Simulation summary

Formula & System & Theory & Remark & Result \\
\hline
gas-phase DEA reaction InCl(AsH$_3$) + e⁻ → In(AsH$_3$)⁻ + Cl & - & r²SCAN-D4//ωB97X-D3(BJ) & not checked against measurements & thermodynamic threshold (T = 0 K) 3.87 eV \\
AlCl3 adsorbed on Cu(100), with half a layer of Cl in fourfold hollows (c(2×2)) & coverage 0.99 per nm², intact & r²SCAN+rVV10 & - & adsorbate net charge from Bader analysis 0.01 e; change in work function on adsorption (ΔΦ) 1.00 eV \\
interface between fcc Cu(111) and B20-type CoSi(001) & listed from the bottom up, matched at 14:4 surface cells, strained by up to 0.5%, each crystal's close-packed rows turned from the last one's by 8° & r²SCAN + Landauer transport & this method missed its lab check on sharp joins of pure metals; an idealized interface; sensitive to the cell, as the crystal has few channels & area-specific resistance 40.1 fΩ m²; average probability that an electron coming from the lower Cu is reflected 98.1 %; mean electron reflection probability for incidence from the upper CoSi 68.8 %; Landauer G/A 0.02081 ×10¹⁵ S/m² \\
antiparallel bilayer of SnS2 with its upper layer shifted 1/6 of the cell's long diagonal from AbC CbA stacking & under a vertical pressure of 4 GPa, sites lettered from the bottom, anions in capitals, AbC AcB is at 1/3 & r²SCAN+rVV10 & not checked against measurements & energy (enthalpy) with respect to AbC AcB stacking 161.37 meV per unit cell; interlayer distance between facing atomic planes 3.002 Å; out-of-plane potential difference (top minus bottom, in vacuum) 11.2 mV \\